Computed values

Formula, Space group, Case, Functional, Remark, Result
CoCu₂Mo, Amm2, "uniaxially strained by +3% along [100], zero transverse strain", SevenNet-0 (machine-learned potential), -, "energy relative to the unstrained cell 8.446 meV/atom; uniaxial stress, positive in tension 6.742 GPa"
HgMnSSe, Cm, +1.5% biaxial strain in the (001) plane, PET-OMat-S (machine-learned potential), doubtful, "energy relative to the unstrained cell 2.745 meV/atom; mean in-plane stress, positive in tension 1.119 GPa"
WMoS4, Pm, -1% biaxial strain in the (001) plane, PET-OMAD-S+D3(BJ) (machine-learned potential), -, "energy relative to the unstrained cell 3.258 meV/atom; mean in-plane stress, positive in tension -3.268 GPa"
Si₃TiVZr, Amm2, shear strain of +1.5% between the [001] and [010] directions, PET-MAD-S 1.6 (machine-learned potential), -, energy relative to the unstrained cell 1.003 meV/atom; shear stress 1.356 GPa
MgTiGeO5, Amm2, +4.5% biaxial strain in the (100) plane, PET-OMat-S (machine-learned potential), -, "energy relative to the unstrained cell 42.39 meV/atom; mean in-plane stress, positive in tension 12.23 GPa"
Al₃N₈V₃, Pm, under biaxial strain of +0.5% in the (100) plane, SevenNet-l3i5 (machine-learned potential), -, "energy relative to the unstrained cell 0.396 meV/atom; mean in-plane stress, positive in tension 0.996 GPa"
Ce₂O₆PbSn, R3, "+3% equibiaxial strain in (0001), other strain components zero", PET-OMat-S (machine-learned potential), doubtful, "energy relative to the unstrained cell 19.07 meV/atom; mean in-plane stress, positive in tension 5.606 GPa"
O₅SnW, Cm, "+1.5% equibiaxial strain in (001), other strain components zero", r2SCAN, -, "energy relative to the unstrained cell 5.451 meV/atom; mean in-plane stress, positive in tension 4.447 GPa"
rhombohedral Al4C3, R-3m, "+3% biaxial strain in the (0001) plane, other dimensions held", CHGNet 0.3.0 (machine-learned potential), -, "energy relative to the unstrained cell 22.99 meV/atom; mean in-plane stress, positive in tension 9.342 GPa"
Cu₂Ge₂HfTi, I4mm, "+3.6% equibiaxial strain in (110), other strain components zero", SevenNet-0 (machine-learned potential), -, "energy relative to the unstrained cell 30.21 meV/atom; mean in-plane stress, positive in tension 8.128 GPa"
half-Heusler PdSbSc, -, under biaxial strain of +2.25% in the (110) plane, PBE, -, "energy relative to the unstrained cell 11.27 meV/atom; mean in-plane stress, positive in tension 3.592 GPa"
AsGaPTl, Pmm2, under biaxial strain of -0.75% in the (001) plane, MACE-MPA-0 (machine-learned potential), -, "energy relative to the unstrained cell 0.535 meV/atom; mean in-plane stress, positive in tension -0.453 GPa"
Nb3MoO8, Cmmm, -3% biaxial strain in the (100) plane, SevenNet-0 (machine-learned potential), -, "energy relative to the unstrained cell 32.24 meV/atom; mean in-plane stress, positive in tension -15.35 GPa"
CoFe₃Ni₇Pd, Pmm2, under biaxial strain of -0.75% in the (001) plane, EAM (force field), -, "energy relative to the unstrained cell 0.588 meV/atom; mean in-plane stress, positive in tension -1.126 GPa"
zinc-blende GeSi, -, "+2.4% equibiaxial strain in (110), other strain components zero", Tersoff (force field), -, "energy relative to the unstrained cell 15.48 meV/atom; mean in-plane stress, positive in tension 4.607 GPa"
Ba₄O₁₂SnZr₃, P4/mmm, under biaxial strain of +2% in the (001) plane, r2SCAN, -, "energy relative to the unstrained cell 11.99 meV/atom; mean in-plane stress, positive in tension 6.268 GPa"
Cs-I, -, "+3% equibiaxial strain in (111), other strain components zero", SevenNet-l3i5 (machine-learned potential), doubtful: the result may have an error that comes from the set-up or the analysis, "energy relative to the unstrained cell 0.000 meV/atom; mean in-plane stress, positive in tension 0.000 GPa"
CGe, -, "nanosheet, uniaxial strain of +0.8% parallel to the shortest primitive vector", MS2, -, "energy relative to the unstrained cell 1.248 meV/atom; uniaxial stress, positive in tension 1.174 N/m"
tausonite (O₃SrTi), -, under biaxial strain of -1.6% in the (001) plane, PBE, -, "energy relative to the unstrained cell 7.513 meV/atom; mean in-plane stress, positive in tension -6.092 GPa"
MoN₄W₂Zr, P2/m, "-3% equibiaxial strain in (001), other strain components zero", PET-OMAD-S (machine-learned potential), -, "energy relative to the unstrained cell 45.67 meV/atom; mean in-plane stress, positive in tension -25.37 GPa"
B20 CoGe, P2₁3, shear strain of +3.6% between the [001] and [110] directions, PET-OMat-S+D3(BJ) (machine-learned potential), -, energy relative to the unstrained cell 4.510 meV/atom; shear stress 3.348 GPa
AsIn₂P, P3m1, under biaxial strain of +2% in the (0001) plane, PBEsol, -, "energy relative to the unstrained cell 7.771 meV/atom; mean in-plane stress, positive in tension 2.269 GPa"
WMoO6, Pmm2, -4.5% biaxial strain in the (001) plane, SevenNet-0 (machine-learned potential), -, "energy relative to the unstrained cell 64.80 meV/atom; mean in-plane stress, positive in tension -11.18 GPa"
Mo₂S₃Se, P3m1, "uniaxially strained by +3% along [11̄00], zero transverse strain", MACE-MPA-0+D3(BJ) (machine-learned potential), -, "energy relative to the unstrained cell 13.12 meV/atom; uniaxial stress, positive in tension 7.324 GPa"